First-principles data

amorphous SiO2 with 4.1 OH per nm², full inhibitor layer of chlorotrimethylsilane (bound by SiMe3Cl + H* → SiC3H9* + HCl), 1.45 nm² cell, 2.8 molecules per nm² / ωB97M-V//r²SCAN+rVV10 (remark: r2SCAN+rVV10 missed its lab check on layers' densities and losses; one patch of a glass that a learned potential made; the slab has a lower form; this layer may not form) / mean ΔE_r per molecule: -0.26 eV / ΔE for re-adding the most weakly bound molecule to the layer: -0.05 eV